Calculated properties

amorphous InGaO_x (In/Ga = 1/5), O atom (bonded to 1 In and 2 Ga; 3.82 Å from the defect) at an O vacancy holding one H (charge +1; as H on metal; the missing O was bonded to 1 In and 2 Ga; nearest metals Ga at 1.6 Å, Ga at 2.0 Å, In at 2.5 Å, Ga at 3.3 Å and Ga at 3.6 Å)
functional: r²SCAN
remark: such values missed their lab check; a learned potential made the glass
NQCC C_Q for ¹⁷O: 4.85 MHz
asymmetry parameter η of the electric field gradient tensor: 0.49

amorphous In-Ga-Zn-O (In:Ga:Zn = 1:3:6), O atom (bonded to 4 Zn at 1.93 to 2.04 Å) (the lower in coupling of 2 such), sample 6, generated by quenching, no defect introduced
functional: r²SCAN
remark: such values missed their lab check; a learned potential made the glass
NQCC C_Q for ¹⁷O: 0.88 MHz
asymmetry parameter η of the electric field gradient tensor: 0.42

amorphous In-Ga-Zn-O (In:Ga:Zn = 5:1:6), O atom (bonded to 1 In, 1 Ga and 2 Zn; 3.75 Å from the defect) at interstitial H (charge -1; as a hydroxyl; nearest metals Zn at 2.3 Å, Zn at 2.4 Å, Zn at 2.5 Å, In at 2.5 Å and Zn at 2.8 Å)
functional: r²SCAN
remark: such values missed their lab check; a learned potential made the glass; it may ionize in a larger cell; metals trap two of the electrons, and in HSE06 such forms are almost never as stable as charge +1
NQCC C_Q for ¹⁷O: -1.62 MHz
asymmetry parameter η of the electric field gradient tensor: 0.83

amorphous In-Ga oxide (In:Ga = 1:2), O atom (bonded to 3 In and 1 Ga; 3.81 Å from the defect) at an O vacancy holding one H (charge +1; as H on metal; the missing O was bonded to 1 In and 2 Ga; nearest metals Ga at 1.7 Å, In at 2.0 Å, Ga at 2.6 Å, Ga at 3.3 Å and In at 3.4 Å)
functional: HSE06 on r2SCAN geometries
remark: such values missed their lab check; a learned potential made the glass
NQCC C_Q for ¹⁷O: 2.12 MHz

amorphous Ga-Zn oxide (Ga:Zn = 5:1), O atom (bonded to 2 Ga and 2 Zn at 1.87 to 2.22 Å), defect-free, quenched sample 5
functional: HSE06 on r2SCAN geometries
remark: such values missed their lab check; a learned potential made the glass; the sign means little, as η is near 1
NQCC C_Q for ¹⁷O: -3.43 MHz

In<sub>2</sub>O<sub>3</sub> (amorphous), O atom (bonded to 3 In; 2.83 Å from the defect) at an O vacancy (charge 0; the missing O was bonded to 4 In; nearest metals In at 1.9 Å, In at 2.0 Å, In at 2.4 Å, In at 2.5 Å and In at 3.6 Å)
functional: r²SCAN
remark: such values missed their lab check; a learned potential made the glass; it may ionize in a larger cell
NQCC C_Q for ¹⁷O: 5.38 MHz
asymmetry parameter η of the electric field gradient tensor: 0.73

amorphous InGaO_x (In/Ga = 1/1), O atom (bonded to 1 In and 2 Ga; 3.50 Å from the defect) at an O vacancy (charge 0; the missing O was bonded to 3 In and 1 Ga; nearest metals In at 1.7 Å, In at 2.0 Å, In at 2.4 Å, Ga at 2.4 Å and Ga at 3.4 Å)
functional: r²SCAN
remark: such values missed their lab check; a learned potential made the glass
NQCC C_Q for ¹⁷O: 4.99 MHz
asymmetry parameter η of the electric field gradient tensor: 0.83

amorphous In-Ga-Zn-O (In:Ga:Zn = 4:1:1), O atom (bonded to 1 In and 2 Zn; 3.76 Å from the defect) at an O vacancy holding one H (charge +1; as H on metal; the missing O was bonded to 3 In and 1 Zn; nearest metals In at 2.2 Å, In at 2.3 Å, Zn at 2.5 Å, In at 2.6 Å and Ga at 3.3 Å)
functional: r²SCAN
remark: such values missed their lab check; a learned potential made the glass
NQCC C_Q for ¹⁷O: 4.75 MHz
asymmetry parameter η of the electric field gradient tensor: 0.23

amorphous In-Ga-Zn oxide (In:Ga:Zn = 1:4:1), O atom (bonded to 1 In and 2 Ga at 1.83 to 2.18 Å), defect-free, quenched sample 6
functional: HSE06 on r2SCAN geometries
remark: such values missed their lab check; a learned potential made the glass
NQCC C_Q for ¹⁷O: -4.93 MHz

amorphous In-Ga-Zn-O (In:Ga:Zn = 1:2:1), O atom (bonded to 3 In at 2.08 to 2.15 Å), sample 6, generated by quenching, no defect introduced
functional: HSE06 on r2SCAN geometries
remark: such values missed their lab check; a learned potential made the glass
NQCC C_Q for ¹⁷O: 4.75 MHz

InGaZnO<sub>4</sub> (amorphous), O atom (bonded to 2 In and 1 Ga; 2.87 Å from the defect) at an O vacancy with one H 2.3 Å away (charge -1; as H on metal; the missing O was bonded to 1 In and 2 Ga; the metals nearest to the vacant site are Ga at 1.5 Å, Zn at 1.6 Å, Zn at 2.3 Å, Ga at 2.5 Å and Ga at 3.0 Å)
functional: LAK on r2SCAN geometries
remark: such values missed their lab check; a learned potential made the glass; metals trap two of the electrons, and in HSE06 such forms are almost never as stable as charge +1
NQCC C_Q for ¹⁷O: 5.34 MHz

amorphous GaZnO_x (Ga/Zn = 2/1), O atom (bonded to 2 Ga and 1 Zn; 2.97 Å from the defect) at an O vacancy holding one H (charge -1; as H on metal; the missing O was bonded to 3 Ga; nearest metals Ga at 1.2 Å, Ga at 1.8 Å, Ga at 2.8 Å, Ga at 2.9 Å and Zn at 3.5 Å)
functional: LAK on r2SCAN geometries
remark: such values missed their lab check; a learned potential made the glass; metals trap two of the electrons; the sign means little, as η is near 1
NQCC C_Q for ¹⁷O: -3.52 MHz

amorphous InZnO_x (In/Zn = 2/1), O atom (bonded to 4 In at 2.06 to 2.34 Å), sample 7, generated by quenching, no defect introduced
functional: r²SCAN
remark: such values missed their lab check; a learned potential made the glass; the sign means little, as η is near 1
NQCC C_Q for ¹⁷O: -2.21 MHz
asymmetry parameter η of the electric field gradient tensor: 0.94

amorphous InGaO_x (In/Ga = 3/1), O atom (bonded to 3 In and 1 Ga at 1.98 to 2.22 Å), sample 8, generated by quenching, no defect introduced
functional: HSE06 on r2SCAN geometries
remark: such values missed their lab check; a learned potential made the glass
NQCC C_Q for ¹⁷O: 2.86 MHz

amorphous In-Ga-Zn-O (In:Ga:Zn = 2:1:2), O atom (bonded to 2 In, 1 Ga and 1 Zn; 3.94 Å from the defect) at interstitial H (charge -1; as H on metal; nearest metals In at 1.8 Å, Zn at 1.9 Å, Ga at 2.7 Å, Zn at 2.8 Å and In at 3.6 Å)
functional: r²SCAN
remark: such values missed their lab check; a learned potential made the glass; usually not the lowest form at this charge; includes a lasting rearrangement of the glass
NQCC C_Q for ¹⁷O: 2.64 MHz
asymmetry parameter η of the electric field gradient tensor: 0.30

amorphous InZnO_x (In/Zn = 1/5), O atom (of a hydroxyl; neighbours Zn at 2.04 Å (which has 4 O), Zn at 2.06 Å (4 O), Zn at 2.09 Å (4 O); H at 0.977 Å; 0.98 Å from the defect) at interstitial H (charge -1; as a hydroxyl; nearest metals Zn at 2.4 Å, Zn at 2.4 Å, Zn at 2.5 Å, Zn at 2.6 Å and Zn at 2.6 Å)
functional: r²SCAN
remark: such values missed their lab check; a learned potential made the glass; it may ionize in a larger cell; metals trap two of the electrons, and in HSE06 such forms are almost never as stable as charge +1; includes a lasting rearrangement of the glass
NQCC C_Q for ¹⁷O: -6.00 MHz
asymmetry parameter η of the electric field gradient tensor: 0.43

amorphous In-Ga-Zn-O (In:Ga:Zn = 2:3:1), O atom (bonded to 2 Ga and 1 Zn; 3.51 Å from the defect) at an O vacancy (charge +2; the missing O was bonded to 2 Ga and 1 Zn; nearest metals Ga at 2.0 Å, Zn at 2.1 Å, Zn at 2.7 Å, Ga at 3.2 Å and Ga at 3.2 Å)
functional: r²SCAN
remark: such values missed their lab check; a learned potential made the glass; includes a lasting rearrangement of the glass
NQCC C_Q for ¹⁷O: 5.05 MHz
asymmetry parameter η of the electric field gradient tensor: 0.63

amorphous GaZnO_x (Ga/Zn = 1/2), O atom (of a hydroxyl; neighbours Ga at 1.90 Å (which has 4 O), Ga at 2.24 Å (5 O), Zn at 2.28 Å (4 O); H at 0.979 Å; 0.98 Å from the defect) at interstitial H (charge +1; as a hydroxyl; nearest metals Ga at 2.4 Å, Zn at 2.5 Å, Zn at 2.5 Å, Zn at 2.7 Å and Zn at 2.7 Å)
functional: HSE06 on r2SCAN geometries
remark: such values missed their lab check; a learned potential made the glass; includes a lasting rearrangement of the glass; the sign means little, as η is near 1
NQCC C_Q for ¹⁷O: -5.75 MHz
asymmetry parameter η of the electric field gradient tensor: 0.95

amorphous In-Zn oxide (In:Zn = 1:2), O atom (bonded to 1 In and 3 Zn; 2.48 Å from the defect) at an O vacancy (charge 0; the missing O was bonded to 1 In and 3 Zn; nearest metals Zn at 1.6 Å, In at 1.6 Å, Zn at 2.2 Å, Zn at 2.8 Å and In at 3.3 Å)
functional: r²SCAN
remark: such values missed their lab check; a learned potential made the glass; it may ionize in a larger cell
NQCC C_Q for ¹⁷O: 2.70 MHz
asymmetry parameter η of the electric field gradient tensor: 0.16

amorphous In-Ga-Zn-O (In:Ga:Zn = 3:2:1), O atom (bonded to 2 In and 1 Ga at 1.84 to 2.11 Å), sample 6, generated by quenching, no defect introduced
functional: r²SCAN
remark: such values missed their lab check; a learned potential made the glass
NQCC C_Q for ¹⁷O: 5.97 MHz
asymmetry parameter η of the electric field gradient tensor: 0.45

amorphous In-Ga-Zn-O (In:Ga:Zn = 10:1:1), O atom (bonded to 4 In; 2.68 Å from the defect) at an O vacancy with one H 3.1 Å away (charge -1; as H on metal; the missing O was bonded to 4 In; the metals nearest to the vacant site are In at 1.7 Å, In at 1.9 Å, In at 2.2 Å, In at 3.1 Å and In at 3.7 Å)
functional: HSE06 on r2SCAN geometries
remark: such values missed their lab check; a learned potential made the glass; it may ionize in a larger cell; metals trap two of the electrons, and in HSE06 such forms are almost never as stable as charge +1
NQCC C_Q for ¹⁷O: 1.54 MHz

amorphous In-Ga-Zn-O (In:Ga:Zn = 2:1:3), O atom (bonded to 2 In, 1 Ga and 1 Zn; 3.82 Å from the defect) at interstitial H (charge +1; as a hydroxyl; nearest metals Zn at 2.4 Å, In at 2.7 Å, In at 2.7 Å, Zn at 2.9 Å and Zn at 3.0 Å)
functional: r²SCAN
remark: such values missed their lab check; a learned potential made the glass; the sign means little, as η is near 1
NQCC C_Q for ¹⁷O: 2.07 MHz
asymmetry parameter η of the electric field gradient tensor: 0.92

amorphous InGaO_x (In/Ga = 2/1), O atom (bonded to 3 In; 2.79 Å from the defect) at an O vacancy holding one H (charge -1; as H on metal; the missing O was bonded to 2 In and 1 Ga; nearest metals Ga at 1.9 Å, In at 2.2 Å, In at 2.3 Å, In at 3.0 Å and In at 3.6 Å)
functional: r²SCAN
remark: such values missed their lab check; a learned potential made the glass; it may ionize in a larger cell; metals trap two of the electrons, and in HSE06 such forms are almost never as stable as charge +1; includes a lasting rearrangement of the glass
NQCC C_Q for ¹⁷O: 5.46 MHz
asymmetry parameter η of the electric field gradient tensor: 0.20

amorphous In-Ga-Zn-O (In:Ga:Zn = 1:1:2), O atom (bonded to 3 In and 1 Zn; 3.02 Å from the defect) at interstitial H (charge -1; as H on metal; nearest metals Ga at 1.6 Å, In at 2.2 Å, Zn at 2.6 Å, Zn at 2.7 Å and Ga at 3.6 Å)
functional: r²SCAN
remark: such values missed their lab check; a learned potential made the glass; usually not the lowest form at this charge; includes a lasting rearrangement of the glass
NQCC C_Q for ¹⁷O: 1.90 MHz
asymmetry parameter η of the electric field gradient tensor: 0.52